## InGa3Al4As8 [Pm, no. 6], As_{Ga}⁰ (site 1 of 3), 32-atom cell, from the pure elements
PBEsol results
E_form: 1.8 eV

## In2Se(11-20) surface [P-3m1, no. 164], 8.1 Å film
r²SCAN results
density of electronic states g(E) within roughly 0.2 eV on either side of the Fermi level: 0.059 states/eV per atom

## Ti2Ag(1 0 1) surface [I4/mmm, no. 139], 8.4 Å film
HISS results
E_vac − EF: 3.4 eV

## HfSHBr, Ta_{Hf} in a sheet, 1 in 9
r²SCAN results
substitution energy: 3.3 eV

## Hf6Fe5Co(0 0 1) surface [Immm, no. 71], 13.2 Å film
r²SCAN results
remark: doubtful
specific surface energy: 2.2 J m-2

## La3BiO [R-3m, no. 166], Ge_{Bi}, 1 in 7
r²SCAN results
density of electronic states g(E) within roughly 0.4 eV on either side of the Fermi level: 0.993 states/eV per atom

## Cr2Ti3Hf2N7 [R3m, no. 160], C_{N} (site 2 of 7), 4.76% C
PBEsol results
density of electronic states g(E) within roughly 0.4 eV on either side of the Fermi level: 0.373 states/eV per atom
spin polarization near the Fermi level: -1.60 %
total magnetic moment per cell: 12.81 Bohr magnetons
max. atomic spin moment ms: 2.033 Bohr magnetons

## Y4N2BrCl5 [Cm, no. 8]
SevenNet-l3i5+D3(BJ) (machine-learned potential) results
bulk modulus B0: 34 GPa

## PtNi3Si2 [P4mm, no. 99], V_{Si}⁰ (next to 8 Ni and 1 Pt), 24-atom cell
PBEsol results
density of electronic states g(E) within roughly 0.4 eV on either side of the Fermi level: 0.507 states/eV per atom

## Ti4Rh4As3P [P-43m, no. 215]
TPSS results
average electron effective mass: 0.61 m_e

## Nb4Te5S [Cm]
PBEsol results
mass per unit volume: 7.213 g/cm³
average nearest-neighbor distance: 2.662 Å
lattice parameter a: 15.28 Å
lattice parameter b: 3.518 Å
length of lattice vector c: 10.31 Å
β angle of the conventional unit cell: 120.1 deg

## Y2ScRh3 [P4/mmm, no. 123], Cd_{Sc}, 1 in 4
r²SCAN results
substitution energy: 1.5 eV